Compound, Case, Method, Remark, Core-level Hf 4f7/2 binding-energy shift (relative to the substrate's own line) [eV]
hydroxylated (-111) surface of monoclinic HfO2 with 2.3 terminal and 2.3 bridging OH groups per nm², "surface Hf atom (bonded to 6 O, and to F of the adsorbate; 1.6 Å below the adsorbate-free surface's top heavy atom) beside intact adsorbed SiMe3F, adsorbate coverage of 0.76 per nm²", PBEsol ΔSCF on r²SCAN+rVV10 geometries, "its lab check passed, but had no case like this; at best metastable, as a reacted form is lower; less sure for a transition metal in a compound", 0.34